TiFeCoSi in F-43m
functional: PBEsol
cell parameter a: 5.654 Å
volumetric mass density: 7.010 g/cc
average nearest-neighbor distance: 2.448 Å

NiRh7Pd2 in C2, +1.6% (001) biaxial strain
functional: PBEsol
cell parameter a: 4.690 Å
lattice constant b: 13.57 Å
lattice constant c: 4.586 Å
volumetric mass density: 11.99 g/cc
average nearest-neighbor distance: 2.640 Å
shortest Ni–X distance (X in the first shell): 2.637 Å

ordered Pb2SnS1.5Se1.5 in Cm
functional: PBEsol
cell parameter a: 21.90 Å
lattice constant b: 4.207 Å
lattice constant c: 7.288 Å
volumetric mass density: 7.322 g/cc
average nearest-neighbor distance: 2.886 Å
∠(a, c) of the conventional cell: 109.1 degrees

MoMnCo6 in P-6m2
functional: r2SCAN
remark: doubtful
cell parameter a: 5.031 Å
lattice constant c: 4.155 Å
volumetric mass density: 9.197 g/cc
average nearest-neighbor distance: 2.483 Å

1T-VTe2 in P-3m1, spins alternating (0001) planes
functional: rev-vdW-DF2
cell parameter a: 3.615 Å
lattice constant c: 6.570 Å
volumetric mass density: 6.835 g/cc
average nearest-neighbor distance: 2.695 Å
experimental value: VTe2 (CdI2 type, P-3m1): a = 3.689, c = 6.405 Å

Ag6Cu3AlIn2 in C2/m
functional: PBEsol
cell parameter a: 9.865 Å
lattice constant b: 5.629 Å
lattice constant c: 6.884 Å
volumetric mass density: 9.509 g/cc
average nearest-neighbor distance: 2.748 Å
∠(a, c) of the conventional cell: 90.85 degrees

NbGe in Immm, uniaxial strain ∥ [100]: +1.5%
functional: r2SCAN
cell parameter a: 3.479 Å
lattice constant b: 5.180 Å
lattice constant c: 7.898 Å
volumetric mass density: 7.724 g/cc
average nearest-neighbor distance: 2.583 Å
shortest Ge–X distance (X in the first shell): 2.479 Å

Zr2TiSn2Se10 in P3m1
functional: HSE06+D3
cell parameter a: 3.750 Å
lattice constant c: 31.46 Å
volumetric mass density: 5.449 g/cc
average nearest-neighbor distance: 2.662 Å
shortest Ti–X distance (X in the first shell): 2.590 Å
distance from titanium to the furthest atom in its first coordination sphere: 2.591 Å

ScAgCu2F8 in I-4, +2.4% (001) biaxial strain
functional: HSE06
cell parameter a: 5.484 Å
lattice constant c: 10.20 Å
volumetric mass density: 4.675 g/cc
average nearest-neighbor distance: 1.978 Å
shortest Sc–X distance (X in the first shell): 2.117 Å
distance from scandium to the furthest atom in its first coordination sphere: 2.229 Å

stannite Cu2ZnGeSe4 in I-42m, +1.5% biaxial strain in the (110) plane
functional: r2SCAN
cell parameter a: 5.590 Å
lattice constant c: 11.36 Å
volumetric mass density: 5.438 g/cc
average nearest-neighbor distance: 2.419 Å
shortest Se–X distance (X in the first shell): 2.408 Å
distance from selenium to the furthest atom in its first coordination sphere: 2.503 Å
experimental value: unstrained Cu2ZnGeSe4 (I-42m): a = 5.606 Å (reported as stannite, Cu/Zn disorder likely, X-ray diffraction); unstrained Cu2ZnGeSe4 (stannite, I-42m): density = 5.52 g/cm³ (X-ray)

ordered CdMnS0.5Se1.5 in P1, uniaxial strain ∥ [001]: +2.4%
functional: r2SCAN
cell parameter a: 4.137 Å
lattice constant b: 6.810 Å
lattice constant c: 7.452 Å
volumetric mass density: 4.774 g/cc
average nearest-neighbor distance: 2.529 Å
shortest S–X distance (X in the first shell): 2.457 Å

ZrCo2Ga Heusler alloy
functional: PBEsol
cell parameter a: 5.977 Å
volumetric mass density: 8.673 g/cc
average nearest-neighbor distance: 2.588 Å
shortest Co–X distance (X in the first shell): 2.588 Å
distance from cobalt to the furthest atom in its first coordination sphere: 2.588 Å

SrCu2O3 in Pmmn
functional: PBEsol
cell parameter a: 3.922 Å
lattice constant b: 11.44 Å
lattice constant c: 3.500 Å
volumetric mass density: 5.559 g/cc
average nearest-neighbor distance: 2.007 Å
shortest O–X distance (X in the first shell): 1.885 Å

TaHf2P3 in Immm, at 3 gigapascals
functional: r2SCAN
cell parameter a: 3.621 Å
lattice constant b: 5.129 Å
lattice constant c: 10.88 Å
volumetric mass density: 10.36 g/cc
average nearest-neighbor distance: 2.548 Å
Hf-site bond length averaged over the 6 nearest neighbours: 2.571 Å

TaW3Se8 in Pmm2
functional: r2SCAN+D3(BJ)
cell parameter a: 3.339 Å
lattice constant b: 12.96 Å
lattice constant c: 5.786 Å
volumetric mass density: 9.047 g/cc
average nearest-neighbor distance: 2.539 Å
shortest W–X distance (X in the first shell): 2.531 Å

ordered In0.8Al0.2P0.8As0.2 in R3m, +1% (11-20) biaxial strain
functional: HSE06
cell parameter a: 4.161 Å
lattice constant c: 51.27 Å
volumetric mass density: 4.475 g/cc
average nearest-neighbor distance: 2.513 Å
shortest In–X distance (X in the first shell): 2.548 Å
distance from indium to the furthest atom in its first coordination sphere: 2.647 Å